Computed values

1. GaAl$_3$ (Cmmm, #65): HSE06 hybrid DFT volume 17 Å³ per atom
2. Ca$_3$N$_2$ (P$\bar{3}$m1, #164), (10$\bar{1}$0) in-plane biaxial strain of -1.2%: HSE06 hybrid DFT calculated band gap 2.8 eV [experiment: unstrained Ca3N2 (α, anti-bixbyite, Ia-3): band gap 1.55 eV]